First-principles data

HISS run on interstitial O near the interface of SiO2 on Si(001) under 1.5% biaxial tension, 8.3 Å into the Si from interface 1, bonded to 2 Si at charge 0, Fermi level at the VBM of Si, against O2 molecules (remark: one site in one model; not checked against measurements) finished: formation energy (charge 0) = -3.12 eV
rev-vdW-DF2 run on SiHI2 adsorbed on the Si-terminated Mo3Si(110) surface precovered with 8.9 Si atoms/nm², 1.35 nm² surface supercell (remark: this method missed its lab check on clean surfaces; an adsorbed state may be short-lived) finished: formation energy (against HI(g), SiH4(g) and H2(g)) = -2.53 eV, change in adsorption energy from the clean surface (positive if weaker) = 0.80 eV